Simulation summary

formula & symmetry & system & functional & remark & result & experiment \\
\hline
TiRuO$_{4}$ & P$\bar{4}$2$_{1}$m, No. 113 & +0.5% axial strain in the [001] direction & GGA-PBE & - & mean density of states in a window of roughly ±0.4 eV centred on E$_{F}$ 0.528 states/eV per atom; total energy per atom referenced to zero strain 0.137 meV per atom; applied uniaxial stress (σ > 0 for tension) 0.850 GPa & - \\
GaAlP2 & R3m & -3% biaxial strain in the (0001) plane & r2SCAN+D3(BJ) & without LO-TO splitting & ω$_{max}$(Γ) 489 cm^-1 & - \\
ordered Ga$_{1.5}$Al$_{0.5}$O$_{3}$ & Cm, No. 8 & - & GGA-PBEsol & - & volume per atom 10.2 A^3/atom & - \\
Fe$_{2}$PtNi$_{5}$ & Pmmm, No. 47 & - & EAM (force field) & without LO-TO splitting & ω$_{max}$(Γ) 304 cm^-1 & - \\
titanium(IV) oxide & P3$_{2}$21, No. 154 & +1.5% biaxial strain in (0001), no Poisson relaxation & PBEsol0 & - & calculated E$_{g}$ 5.64 eV & TiO2 (TiO2(B)): band gap = 3.0 eV (n-type) \\
AlVC$_{2}$ & P3m1, No. 156 & (0001) in-plane biaxial strain of +1% & GGA-PBE & - & mean density of states in a window of roughly ±0.2 eV centred on E$_{F}$ 0.224 states/eV per atom; total energy per atom referenced to zero strain 2.907 meV per atom; mean biaxial stress (tension positive) 4.039 GPa & - \\
GeC & Pm & +1% uniaxial strain along [100] & PET-OMat-S (machine-learned potential) & - & volume per atom 12.8 A^3/atom & - \\
ditantalum pentoxide & I4/mmm, No. 139 & P = 5 GPa & GGA-PBE & - & calculated E$_{g}$ 1.79 eV & Ta2O5 (phase not stated) at ambient pressure: band gap = 4.2 eV (300 K) \\